Calculated properties

WSSe (No. 6), uniaxial strain ∥ [001]: +0.75%
functional: GFN1-xTB (tight binding)
remark: doubtful: it relaxed to a cell whose proportions differ from the given one's by over 8%
hole conductivity effective mass (directional harmonic mean): 0.763 mₑ
total energy per atom referenced to zero strain: 0.236 meV/atom
axial stress under uniaxial loading (tensile positive): 0.569 GPa